In experiments on KNbO3 (Amm2), the static permittivity is 700 (293 K, approximate value). rhombohedral potassium niobium oxide (R3m, no. 160) was studied in PBEsol, where its static dielectric constant ε0 equals 44.4.

CsTl2NbTe4 (I-42m, no. 121) was studied in PBEsol, where its static dielectric constant ε0 equals 16.0.

Within PBEsol, Al2GaN3 (R3, no. 146) is found to have a static dielectric constant ε0 of 9.2.

NaScOsH6 (F-43m, no. 216) was studied in r2SCAN, where its static dielectric constant ε0 equals 16.3.

cristobalite-type PNO (I212121, no. 24) (+0.8% [100] uniaxial strain) was studied in r2SCAN, where its static dielectric constant ε0 equals 6.0.

Cs3La3S3Te2Se (Cm) was studied in PBEsol, where its static dielectric constant ε0 equals 13.5.

Within r2SCAN, KRb2BiF6 (R3, no. 146) is found to have a static dielectric constant ε0 of 5.9.

Within r2SCAN+D3(BJ)-ATM, Ba3Br2Cl4 (Amm2, no. 38) is found to have a static dielectric constant ε0 of 12.1.

Within r2SCAN, Ca2HgF6 (Immm, no. 71) is found to have a static dielectric constant ε0 of 8.3.

Ag2SeI4 (I4/m, no. 87) was studied in r2SCAN+D3(BJ)-ATM, where its static dielectric constant ε0 equals 13.3.

Within r2SCAN, NaYRuH6 (F-43m, no. 216) is found to have a static dielectric constant ε0 of 11.8.

K2AuBi (Cmcm, no. 63) was studied in r2SCAN, where its static dielectric constant ε0 equals 14.3.